{"compound": "Co2Pt2NiAl", "system": "thin film exposing the (010) face, thickness ≈ 7 Å, indices referred to the ordered cell, Ru substituted for the outermost Al", "method": "DFT-PBEsol", "average distance from each atom to its closest neighbor [Å]": 2.487, "thickness between the outermost atoms [Å]": 5.543, "substituent–host NN distance in the slab [Å]": 2.536}
{"compound": "CsRh2As2", "space_group": "I4/mmm", "system": "(101) facet, slab thickness = 7.7 Å", "method": "DFT (r2SCAN)", "average distance from each atom to its closest neighbor [Å]": 2.646, "distance between the top and bottom atomic planes of the slab [Å]": 6.664, "shortest interatomic distance [Å]": 2.331}
{"compound": "La6Co2N", "space_group": "C2/m", "system": "(110) facet, slab thickness = 3.7 Å", "method": "DFT (r2SCAN)", "average distance from each atom to its closest neighbor [Å]": 2.311, "distance between the top and bottom atomic planes of the slab [Å]": 3.149, "shortest interatomic distance [Å]": 2.203}
{"compound": "MgSc3In2", "space_group": "P4/mmm", "system": "(110) facet, slab thickness = 5.0 Å", "method": "DFT (r2SCAN)", "average distance from each atom to its closest neighbor [Å]": 3.014, "distance between the top and bottom atomic planes of the slab [Å]": 3.243, "shortest interatomic distance [Å]": 3.005}
{"compound": "Pt2AuAg8", "space_group": "C2/m", "system": "(100) facet, slab thickness = 14.0 Å", "method": "DFT (r2SCAN)", "average distance from each atom to its closest neighbor [Å]": 2.780, "distance between the top and bottom atomic planes of the slab [Å]": 13.06, "shortest interatomic distance [Å]": 2.674}
{"compound": "ZrPt4S5Se5", "space_group": "Cm", "system": "freestanding sheet, 1L", "method": "r²SCAN+D3(BJ)", "average distance from each atom to its closest neighbor [Å]": 2.448, "thickness between the outermost atoms [Å]": 3.117, "cell parameter a [Å]": 3.634, "b-axis lattice constant [Å]": 30.70}
{"compound": "tolovkite (IrSbS)", "space_group": "P2_13", "system": "(001) facet, slab thickness = 15.1 Å", "method": "hybrid DFT (HSE06)", "average distance from each atom to its closest neighbor [Å]": 2.419, "distance between the top and bottom atomic planes of the slab [Å]": 13.65, "shortest interatomic distance [Å]": 2.243}
{"compound": "MoTe2", "space_group": "P21/m", "system": "sheet, 2 layers", "method": "r²SCAN+D3(BJ)", "average distance from each atom to its closest neighbor [Å]": 2.733, "thickness between the outermost atoms [Å]": 11.21, "avg. interlayer spacing [Å]": 7.106}
{"compound": "4H-lead iodide", "space_group": "P6_3mc", "system": "freestanding sheet, 4 layers thick", "method": "r²SCAN+D3(BJ)", "average distance from each atom to its closest neighbor [Å]": 3.242, "thickness between the outermost atoms [Å]": 24.91, "avg. interlayer spacing [Å]": 7.055}
{"compound": "CaRuNiGa2", "space_group": "I-4m2", "system": "(100) surface, 4.1 Å film", "method": "DFT (r2SCAN)", "average distance from each atom to its closest neighbor [Å]": 2.488, "distance between the top and bottom atomic planes of the slab [Å]": 2.808, "shortest interatomic distance [Å]": 2.383}
{"compound": "Pd5Al2", "space_group": "C2/c", "system": "(001) facet, slab thickness = 10.7 Å", "method": "DFT (r2SCAN)", "average distance from each atom to its closest neighbor [Å]": 2.471, "distance between the top and bottom atomic planes of the slab [Å]": 9.649, "shortest interatomic distance [Å]": 2.371}
{"compound": "TiCuSb", "space_group": "I4/mmm", "system": "(001) surface, 20.1 Å film", "method": "DFT (r2SCAN)", "average distance from each atom to its closest neighbor [Å]": 2.724, "distance between the top and bottom atomic planes of the slab [Å]": 17.79, "shortest interatomic distance [Å]": 2.699}